Computed values

formula; symmetry; theory; remark; result
Cd4Hg2Se2Te3S; C2; PBEsol; doubtful: it relaxed to a cell whose proportions differ from the given one's by over 8%; heat of formation -0.4 eV per atom
Ti5Mn3Ge4; C2/m; LDA; doubtful: it includes the strain energy of another functional's geometry; excess enthalpy over a mechanical mixture of I4/mmm Mn₂Ge and I4/mmm Ti₂Ge -124.2 meV atom⁻¹
monoclinic HfTi₃O₈; No. 10; optB86b-vdW; -; theoretical E_gap 2.0 eV
monoclinic GeSi₄; No. 12; PET-OMAD-S (machine-learned potential); without LO-TO splitting; maximum zone-center phonon frequency (no LO-TO splitting) 492 cm-1